H₂ on Si(110) whose top Si atoms each carry one H, non-dissociative adsorption, θ = 0.80 nm⁻²
functional: ωB97M-V//r²SCAN+rVV10
remark: not checked against measurements
adsorption energy E_ads (negative = exothermic): -0.05 eV

interstitial B at the Si-terminated CoSi₂(111)/N-terminated WC-type TaN(0001) coincidence interface, area per solute 0.86 nm², supercell with 7:12 surface cells, rotation angle 10.9°, in-plane strains in TaN of -2.2% and -2.2%
functional: PBEsol
remark: not checked against measurements; an idealized interface, with no sites tried inside the TaN; it's nearly two separate defects in one place; a lower structure may exist; the clean interface may be only metastable
segregation energy from its most stable form, which pushes one Co off its site into an interstice, in bulk CoSi2 (negative if bound) (most stable site): -1.26 eV

initially clean TiO₂-terminated tetragonal SrTiO₃(001) slab with 7.4 HBr per square nanometre adsorbed, surface area of 1.21 nm² per cell
functional: r²SCAN+rVV10
remark: a rebuilt layer, which a real surface needn't reach
mean length of the intact back bonds to Sr, Ti before the modification (surface O bonded to 1 H of the added atoms): 2.295 Å
mean length of the intact back bonds to Sr, Ti after the modification (surface O bonded to 1 H of the added atoms): 2.471 Å

reaction Mo(CH2CHCH2)Cp(CO)2* → MoCp(CO)2* + CH2CHCH2* on Mo(321)
functional: r²SCAN+rVV10//rev-vdW-DF2
remark: the same calculation in rev-vdW-DF2 missed its lab check; an adsorbate's ring lies on the surface, and has nearly left its metal; DFT didn't follow the whole path
activation barrier relative to the adsorbed reactant: 0.64 eV

Pt(CH₃)₂(CO) + GeH₄ → PtH(GeH₃)(CH₃)₂(CO) (gas phase, oxidative addition)
functional: collision-limit rate theory on CCSD(T)//ωB97X-D3(BJ)
remark: the same calculation in ωB97M-V missed its lab check on rates; no saddle was found, and the real rate may be far lower; a species has a lower, rearranged form; may be far slower at low pressure; the bond is only partly broken in the product
upper-bound log₁₀[k_∞(100 °C)/(cm³ molec⁻¹ s⁻¹)]: -9.5
upper-bound log₁₀[k_∞(200 °C)/(cm³ molec⁻¹ s⁻¹)]: -9.5
upper-bound log₁₀[k_∞(300 °C)/(cm³ molec⁻¹ s⁻¹)]: -9.4
upper-bound log₁₀[k_∞(400 °C)/(cm³ molec⁻¹ s⁻¹)]: -9.4

TiCpCl3 adsorbed on Si/Ti-terminated C54-TiSi2(131) (axes a < b < c)
functional: detailed balance with unit sticking on r²SCAN+rVV10//rev-vdW-DF2
remark: the same calculation in rev-vdW-DF2 missed its lab check on binding energies; some starts fell apart, so it may be short-lived
common logarithm of the desorption rate coefficient k_des in s⁻¹ at 200 °C: -12.1
common logarithm of the desorption rate coefficient k_des in s⁻¹ at 300 °C: -6.9
common logarithm of the desorption rate coefficient k_des in s⁻¹ at 400 °C: -3.3

zinc-blende SiGe, Sb_Si-V_Si, ordered alloy, total magnetic moment 1 μB for q = 0 and 2 μB for q = -1
functional: HSE06
remark: the same atoms are lower as another defect; the spin is unsure
charge-state transition level (-/0) referenced to the VBM: 0.50 eV
charge-state transition level (-/0) under the CBM: 0.59 eV

oxidation of the Si-H bond of Si(OH)₃-H by H₂O₂ in aqueous HCl, 3 more explicit waters, c(etchant) = 1 mol/L, etchant preassembled, oxidation in multiple steps
functional: B3LYP-D4/C-PCM
remark: this method missed its lab check
increase in Gibbs energy at 25 °C across the pair of points setting the barrier in ωB97M-V: 93.2 kJ/mol